Computed values

r2SCAN+rVV10 gives Sr4N2Cl5 (space group Immm, orthorhombic) an average electron effective mass of 5.90 m₀.

r2SCAN predicts that β-Ti4Bi2O11 has an average electron effective mass of 1.50 m₀.

r2SCAN+rVV10 gives Ba5Bi4 (space group Cmce) an average electron effective mass of 1.30 m₀.

r2SCAN+rVV10 predicts that C6H18Cl4P2Si (space group P21/c, monoclinic) has an average electron effective mass of 3.00 m₀.

r2SCAN+rVV10 gives NpEr2Cs3S6 (space group C2/m, monoclinic) an average electron effective mass of 0.50 m₀.

r2SCAN+rVV10 gives Cs8Bi2Te (space group Immm) an average electron effective mass of 0.26 m₀.

r2SCAN+rVV10 gives Rb3LiPu2Se6 (space group C2/m) an average electron effective mass of 6.80 m₀.

r2SCAN+rVV10 predicts that C24H26Cl14N4Si (space group C2/m, monoclinic) has an average electron effective mass of 17.00 m₀.

r2SCAN+U+rVV10 predicts that NiTlRbCl6 (space group P312, trigonal) has an average electron effective mass of 1.40 m₀.

r2SCAN+rVV10 predicts that C18H18N8Pd (space group P-1, triclinic) has an average electron effective mass of 5.40 m₀.

r2SCAN+U gives Bi2MnScO6 (space group C2/c) an average electron effective mass of 7.30 m₀.

r2SCAN+U predicts that FeBaO2Br (space group C2/m, monoclinic) has an average electron effective mass of 30.00 m₀.

r2SCAN+rVV10 gives Li2NbBr6 (space group R-3) an average electron effective mass of 2.50 m₀.

r2SCAN+U+rVV10 gives CsNa2WBr8 (space group P-1) an average electron effective mass of 2.70 m₀.

r2SCAN gives Sc2YLi3Se6 (space group C2/m, monoclinic) an average electron effective mass of 0.59 m₀.

r2SCAN+rVV10 gives Ga2TeSeS (space group Cc) an average electron effective mass of 0.17 m₀.